Simulation summary

With GFN1-xTB (tight binding), we obtain for CSiGe [Cm, no. 8] a V/N of 15.2 Å^3/atom. Calculations on ZrSi2O6 [C222, no. 21] (-2.4% (001) biaxial strain) with PBEsol yield a V/N of 16.8 Å^3/atom.